DFT results

Formula & Symmetry & Case & Theory & Remark & Result \\
\hline
ordered Cs$_{2}$PdTe$_{1.5}$Se$_{0.5}$ & Pm, No. 6 & - & MACE-MPA-0 (machine-learned potential) & - & formation energy -0.84 eV/atom \\
In$_{5}$NP$_{2}$As$_{2}$ & Cm, No. 8 & neutral interstitial In, 30 atoms per supercell, pure elements as reference & r2SCAN & - & formation energy 2.37 eV \\
Ga$_{2}$Te$_{5}$ & Cmc2$_{1}$, No. 36 & sheet, layer count 2 & rVV10 & - & cleavage energy 0.40 J/m2 \\
MnCoAlB$_{2}$ & Amm2, No. 38 & (010) slab, 10.1 Å thick layer & N12 & - & work function 4.55 eV \\
AuCu$_{2}$Zn & Pmm2, No. 25 & (110) slab, 6.5 Å thick layer & HSE12s & - & calculated band gap 0.00 eV \\
Co2Ni & I4/mmm & (100) surface, 6.1 Å film & MEAM (force field) & - & surface energy 2.05 J/m2 \\
Hf$_{2}$NbTe$_{2}$ & I4/mmm, No. 139 & sheet, 1-layer-thick film & SCAN+rVV10 & doubtful: it includes the strain energy of another functional's geometry & formation energy -0.56 eV/atom \\
Nb$_{2}$W$_{3}$Mo$_{4}$ & P$\bar{3}$m1, No. 164 & (10$\bar{1}$0) slab, 7.7 Å thick layer & r²SCAN+SOC & - & surface energy 3.38 J/m2 \\
In2PBi & I-42d & (110) surface, 8.9 Å film & GW (G0W0 from r²SCAN) & - & calculated band gap 1.48 eV \\
Ga4AlAsSb4 & Cm & neutral Sb-on-Ga antisite (site 2 of 4), 30-atom cell, from the pure elements & r2SCAN & - & formation energy 2.16 eV \\
Cs$_{2}$SnPbBr$_{6}$ & P4/m, No. 83 & - & LDA & - & calculated band gap 1.13 eV \\
Sr2MgIn2 & P4/mbm & - & PET-OMat-S (machine-learned potential) & - & lowest optical phonon at the zone centre (negative if imaginary) 30.02 cm⁻¹ \\